{"compound": "Cu solute at the Σ3 (111)[1-10] STGB in fcc Rh", "system": "1 solute atom per 0.75 nm²", "method": "RPBE", "remark": "the same calculation in r2SCAN missed its lab check", "solute binding energy at the most stable site relative to a substitutional site in bulk Rh, negative if bound [eV]": -0.09}